shorted FeCAP made of (001)-oriented Pca21 ZrO2 and Mo(110) electrodes, 8 cation planes thick, bcc Mo strained to fit the film, abrupt single-domain model, polarization counted from cubic fluorite, with 1/2 O removed and 1/2 F added for each outermost cation at its top interface, polarized away from the top interface, at the interface that the polarization points away from; r2SCAN+rVV10 (remark: not checked against measurements); number of contacts per unit area between film Zr and electrode Mo atoms 25.0 per nm²; minimum d(Zr–Mo) across the interface (film Zr, electrode Mo) 2.92 angstrom; average Zr(film)–Mo(electrode) contact distance 3.44 angstrom